First-principles data

HSE06 with spin-orbit coupling where it matters, at 300 K run on ordered MgTe0.75S0.25 in I-42m finished: HSE06 hole DOS mass = 2.07 m₀
HSE06 with spin-orbit coupling where it matters, at 300 K run on AsCuGa2Te2 in I-4m2 finished: HSE06 hole DOS mass = 0.29 m₀